A neutral Pt-on-Te antisite in PtSeTe [P3m1] (27-atom cell, from the pure elements) was studied in PET-MAD-S 1.6 (machine-learned potential) (remark: doubtful: it includes the strain energy of another functional's geometry), where its E_f equals 0.9 eV. Within PBEsol, GaAlNP [Cm] is found to have a shortest interatomic contact of 1.961 angstrom. Within LDA, PdCoOSe(11-20) surface [R3m] (4.8 Å slab) is found to have a WF of 5.2 eV. Within r²SCAN, a neutral C vacancy (next to 3 Ti and 3 Zr) in ZrTi2C3 [P-3m1] (24-atom cell) is found to have an average DOS within approximately ±0.4 eV of the Fermi level of 0.224 states/eV per atom.